Calculated properties

| formula | symmetry | functional | result |
|---|---|---|---|
| HfPtZr | Pnma | DFT-r2SCAN | Hf 5d partial density of states at the Fermi level per eV per Hf atom 0.43; Zr 4d partial density of states at the Fermi level per eV per Zr atom 1.09; Pt 5d partial density of states at the Fermi level per eV per Pt atom 0.19 |
| Nb3S4Se2 | P3m1 | r2SCAN+rVV10 | Nb 4d partial density of states at the Fermi level per eV per Nb atom 0.89; Se 4p partial density of states at the Fermi level per eV per Se atom 0.078; S 3p partial density of states at the Fermi level per eV per S atom 0.14 |
| C3Ga3Nb2Zr4 | C2/c | DFT-r2SCAN | Zr 4d partial density of states at the Fermi level per eV per Zr atom 0.52; Nb 4d partial density of states at the Fermi level per eV per Nb atom 0.60; Ga 4s partial density of states at the Fermi level per eV per Ga atom 0.014; Ga 4p partial density of states at the Fermi level per eV per Ga atom 0.15; C 2p partial density of states at the Fermi level per eV per C atom 0.040 |
| Au4CaSn3Sr2 | P-4m2 | DFT-r2SCAN | Sr 4d partial density of states at the Fermi level per eV per Sr atom 0.47; Ca 3d partial density of states at the Fermi level per eV per Ca atom 0.38; Au 5d partial density of states at the Fermi level per eV per Au atom 0.096; Sn 5s partial density of states at the Fermi level per eV per Sn atom 0.037; Sn 5p partial density of states at the Fermi level per eV per Sn atom 0.58 |
| La8Ni2C | C2/m | DFT-r2SCAN | La 5d partial density of states at the Fermi level per eV per La atom 0.97; La 4f partial density of states at the Fermi level per eV per La atom 0.097; Ni 3d partial density of states at the Fermi level per eV per Ni atom 0.27; C 2p partial density of states at the Fermi level per eV per C atom 0.22 |
| MgAg3Sn | Cmcm | DFT-r2SCAN | Ag 4d partial density of states at the Fermi level per eV per Ag atom 0.042; Sn 5s partial density of states at the Fermi level per eV per Sn atom 0.059; Sn 5p partial density of states at the Fermi level per eV per Sn atom 0.60 |
| C3Ge3Nb4Zr2 | C2/c | DFT-r2SCAN | Zr 4d partial density of states at the Fermi level per eV per Zr atom 0.63; Nb 4d partial density of states at the Fermi level per eV per Nb atom 0.79; Ge 4s partial density of states at the Fermi level per eV per Ge atom 0.026; Ge 4p partial density of states at the Fermi level per eV per Ge atom 0.28; C 2p partial density of states at the Fermi level per eV per C atom 0.082 |
| CaRu2GaP | I4mm | DFT-r2SCAN | Ca 3d partial density of states at the Fermi level per eV per Ca atom 0.21; Ru 4d partial density of states at the Fermi level per eV per Ru atom 0.48; Ga 4s partial density of states at the Fermi level per eV per Ga atom 0.050; Ga 4p partial density of states at the Fermi level per eV per Ga atom 0.20; P 3p partial density of states at the Fermi level per eV per P atom 0.16 |
| Co2Sc6Si | Immm | DFT-r2SCAN | Sc 3d partial density of states at the Fermi level per eV per Sc atom 0.45; Co 3d partial density of states at the Fermi level per eV per Co atom 0.24; Si 3p partial density of states at the Fermi level per eV per Si atom 0.044 |
| Bi4Ce3Pt3 | I-43d | r2SCAN+rVV10 | Ce 5d partial density of states at the Fermi level per eV per Ce atom 0.50; Ce 4f partial density of states at the Fermi level per eV per Ce atom 1.80; Pt 5d partial density of states at the Fermi level per eV per Pt atom 0.25; Bi 6s partial density of states at the Fermi level per eV per Bi atom 0.015; Bi 6p partial density of states at the Fermi level per eV per Bi atom 0.51 |
| Ba3AgGa | C2/m | DFT-r2SCAN | Ba 5d partial density of states at the Fermi level per eV per Ba atom 0.88; Ag 4d partial density of states at the Fermi level per eV per Ag atom 0.018; Ga 4s partial density of states at the Fermi level per eV per Ga atom 0.044; Ga 4p partial density of states at the Fermi level per eV per Ga atom 0.49 |
| Ag3GaSc4 | P4/mmm | DFT-r2SCAN | Sc 3d partial density of states at the Fermi level per eV per Sc atom 0.93; Ag 4d partial density of states at the Fermi level per eV per Ag atom 0.077; Ga 4s partial density of states at the Fermi level per eV per Ga atom 0.034; Ga 4p partial density of states at the Fermi level per eV per Ga atom 0.30 |
| NbPd3Pt4 | I4/mmm | DFT-r2SCAN | Nb 4d partial density of states at the Fermi level per eV per Nb atom 0.53; Pd 4d partial density of states at the Fermi level per eV per Pd atom 0.73; Pt 5d partial density of states at the Fermi level per eV per Pt atom 0.55 |
| CoFe3 | Cmmm | DFT-r2SCAN | Fe 3d partial density of states at the Fermi level per eV per Fe atom 0.34; Co 3d partial density of states at the Fermi level per eV per Co atom 0.22 |
| DyNiP | P63/mmc | DFT-r2SCAN | Dy 5d partial density of states at the Fermi level per eV per Dy atom 0.67; Ni 3d partial density of states at the Fermi level per eV per Ni atom 0.35; P 3p partial density of states at the Fermi level per eV per P atom 0.17 |
| Mg3Pt2 | C2/m | DFT-r2SCAN | Pt 5d partial density of states at the Fermi level per eV per Pt atom 0.18 |